Simulation summary

tetragonal lanthanum oxychloride by PBEsol → calculated smallest direct gap 3.920 eV
Mn3AlC [Pm-3m], -0.8% uniaxial strain along [110] by PBE → density of states N(E) averaged over approximately EF ± 0.2 eV 0.761 states/eV per atom, electron spin polarization in an energy window around EF -41.98 %, largest on-site spin moment 1.349 μB, strain energy 0.687 meV atom⁻¹, σ (uniaxial, tension positive) -2.490 GPa; vs observed: unstrained Mn3AlC (perovskite type, Pm-3m): ordered moment 1.25 μB (for Mn)
KLaTi2O6 [Amm2], +1.12% shear strain between [100] and [001] by PBEsol+U → effective mass of electrons 1.03 m_0
InGaAlP3 [P3m1] by PBE → second-order elastic constant C13 36.15 GPa, second-order elastic constant C33 146.4 GPa, second-order elastic constant C44 36.13 GPa, Hill-averaged Poisson ratio 0.258, estimated Vickers hardness (empirical correlation) 6.221 GPa, vL (polycrystal) 5.829 km s⁻¹